Computed values

| Formula | Space group | Case | Functional | Result | lab value |
|---|---|---|---|---|---|
| MnIr$_{3}$ | No. 221 | - | r2SCAN meta-GGA | volume 13.9 Å³/atom | - |
| SrCaGe | No. 62 | - | the study of doping limits (r2SCAN+rVV10, against HSE06's band edges) | p-type doping limit above the valence-band top -0.57 eV; n-type doping limit below the conduction-band bottom -0.66 eV | - |
| β-indium(II) selenide | No. 194 | start: HSE06, carriers: holes | G0W0@HSE06, with spin-orbit coupling where it matters, averaged at 300 K, over all directions | mean hole mass by G0W0 0.32 mₑ | InSe (hexagonal): hole mass = 0.5 m_e (in the basal plane) |
| Y$_{2}$AlSi$_{2}$ | No. 71 | - | r2SCAN meta-GGA | density 4.26 g/cm³; energy above competing phases -6 meV/atom; cohesive energy 5.01 eV/atom; states at Fermi level 0.46 per eV per atom | - |
| Li$_{2}$ZnSiTeSe$_{3}$ | No. 31 | - | r2SCAN+rVV10 | net magnetic moment 0.00 μB/atom | - |
| tetragonal strontium magnesium tungstate | - | - | r2SCAN+rVV10 | formation energy -3.08 eV/atom | - |
| Al2Te2Se | Cmc21 | - | r2SCAN+rVV10 | density 4.35 g/cm³; energy above competing phases 52 meV/atom; cohesive energy 3.67 eV/atom | - |
| TiVC$_{2}$ | No. 141 | - | r2SCAN meta-GGA | formation energy -0.76 eV/atom | - |
| ThCr2Si2-type YIr$_{2}$Si$_{2}$ | - | - | r2SCAN meta-GGA | formation energy -1.18 eV/atom | - |
| CaRe$_{8}$Ru$_{47}$ | No. 187 | - | r2SCAN meta-GGA | density 13.51 g/cm³; energy above competing phases 53 meV/atom; cohesive energy 6.40 eV/atom; states at Fermi level 0.75 per eV per atom | - |
| CaHg2O2 | C2/m | - | r2SCAN meta-GGA | density 8.35 g/cm³; energy above competing phases 29 meV/atom; cohesive energy 3.25 eV/atom | - |
| Al$_{2}$GeO$_{4}$F$_{2}$ | No. 136 | - | HSE06 hybrid DFT | calculated band gap 6.06 eV | - |
| RbScTe$_{2}$ | No. 166 | - | HSE06 hybrid DFT | calculated band gap 1.60 eV | - |
| Sm2HfN3 | Fddd | - | r2SCAN meta-GGA | shear modulus 135 GPa; Young's modulus 327 GPa | - |
| NaHgAs$_{7}$O$_{18}$ | No. 160 | - | r2SCAN+rVV10 | density 5.64 g/cm³; energy above competing phases -2 meV/atom; cohesive energy 4.09 eV/atom | - |
| K2SnO2 | P212121 | - | the study of doping limits (r2SCAN, against HSE06's band edges) | p-type doping limit above the valence-band top 0.01 eV; n-type doping limit below the conduction-band bottom 0.46 eV | - |